Crystal; Space group; Case; Functional; Result; observed
ordered Zr0.5Ti0.5Se2; P2/m, #10; 2D sheet, 2-layer-thick film; PBE+D3(BJ); cleaving energy 0.53 J/m^2; -
ZnO; F-43m, #216; (110) surface plane, 9.8 Å thick layer; PBE; E_vac − E_CBM 4.85 eV; ZnO (P63mc): electron affinity 4.5 eV
NiCu; Pm-3m; (110) surface, 5.9 Å film; PBEsol; "mean nearest-neighbor separation 2.391 Å; slab thickness between the outermost nuclei 3.968 Å; minimum nearest-neighbour distance 2.367 Å"; -
MgO; Fm-3m, #225; -; HSE06@PBE; theoretical direct band gap 6.632 eV; band gap 7.8 eV (magnesia)